According to r2SCAN+rVV10, Cs₂LiCoCl₆ (space group P3̄m1) (gap: HSE06, wavelength: 589, thickness: 500) has a computed Kane parameter Ep for the transition across the lowest direct bandgap of 0.00 eV.
According to r2SCAN+rVV10, orthorhombic CaHfO3 (space group Pnma) (gap: HSE06, wavelength: 589, thickness: 500) has a computed Kane parameter Ep for the transition across the lowest direct bandgap of 0.59 eV.
At the DFT-PBE level, HoScS₃ (space group R32) (gap: HSE06, wavelength: 589, thickness: 500) (remark: 4f levels left out) shows a computed Kane parameter Ep for the transition across the lowest direct bandgap of 0.77 eV.
At the DFT-r2SCAN level, Fr₂GeH₆ (space group Fm3̄m) (gap: HSE06, wavelength: 589, thickness: 500) shows a computed Kane parameter Ep for the transition across the lowest direct bandgap of 0.00 eV.
According to r2SCAN+U, Ti₂SiO₅ (space group I4₁/amd) (gap: HSE06, wavelength: 589, thickness: 500) has a computed Kane parameter Ep for the transition across the lowest direct bandgap of 0.00 eV.
At the DFT-r2SCAN level, LuInN2 (space group R-3m) (gap: HSE06, wavelength: 589, thickness: 500) shows a computed Kane parameter Ep for the transition across the lowest direct bandgap of 3.95 eV.
According to DFT-r2SCAN, Cs₂InGaH₄ (space group P2₁/m) (gap: HSE06, wavelength: 589, thickness: 500) has a computed Kane parameter Ep for the transition across the lowest direct bandgap of 1.93 eV.
At the r2SCAN+U level, LiCoVSiO₆ (space group C2) (gap: HSE06, wavelength: 589, thickness: 500) shows a computed Kane parameter Ep for the transition across the lowest direct bandgap of 0.03 eV.
At the r2SCAN+rVV10 level, mixed-valence perovskite CsAuI₃ (gap: HSE06, wavelength: 589, thickness: 500) shows a computed Kane parameter Ep for the transition across the lowest direct bandgap of 3.41 eV.
At the r2SCAN+U level, K₆Mn₇Sb₃O₁₈ (space group P1̄) (gap: HSE06, wavelength: 589, thickness: 500) shows a computed Kane parameter Ep for the transition across the lowest direct bandgap of 0.00 eV.
According to DFT-r2SCAN, Na2MgF4 (space group Pbam) (gap: HSE06, wavelength: 589, thickness: 500) has a computed Kane parameter Ep for the transition across the lowest direct bandgap of 0.00 eV.
At the r2SCAN+rVV10 level, Rb₂La₃AsS₄ (space group R3̄m) (gap: HSE06, wavelength: 589, thickness: 500) shows a computed Kane parameter Ep for the transition across the lowest direct bandgap of 1.59 eV.
According to r2SCAN+rVV10, WOBr₄ (space group I4) (gap: HSE06, wavelength: 589, thickness: 500) has a computed Kane parameter Ep for the transition across the lowest direct bandgap of 1.57 eV.
At the r2SCAN+rVV10 level, RbCuS (space group P6₃/mmc) (gap: HSE06, wavelength: 589, thickness: 500) shows a computed Kane parameter Ep for the transition across the lowest direct bandgap of 2.13 eV.
According to r2SCAN+D4, beta-BiI (space group C2/m) (gap: HSE06, wavelength: 589, thickness: 500) has a computed Kane parameter Ep for the transition across the lowest direct bandgap of 1.13 eV.
At the DFT-PBE level, Ra3Dy4O9 (space group R32) (gap: HSE06, wavelength: 589, thickness: 500) (remark: 4f levels left out) shows a computed Kane parameter Ep for the transition across the lowest direct bandgap of 1.07 eV.
According to DFT-r2SCAN, LuGaO₃ (space group P6₃/mmc) (gap: HSE06, wavelength: 589, thickness: 500) has a computed Kane parameter Ep for the transition across the lowest direct bandgap of 2.04 eV.
At the r2SCAN+rVV10 level, Rb₂NaLiTe₂ (space group P4̄m2) (gap: HSE06, wavelength: 589, thickness: 500) shows a computed Kane parameter Ep for the transition across the lowest direct bandgap of 5.05 eV.
At the DFT-r2SCAN level, Rb₂Li₂SnO₄ (space group P1̄) (gap: G0W0, wavelength: 589, thickness: 500) shows a computed Kane parameter Ep for the transition across the lowest direct bandgap of 0.58 eV.
According to DFT-r2SCAN, CaAgP (space group Pnma) (gap: HSE06, wavelength: 589, thickness: 500) has a computed Kane parameter Ep for the transition across the lowest direct bandgap of 1.01 eV.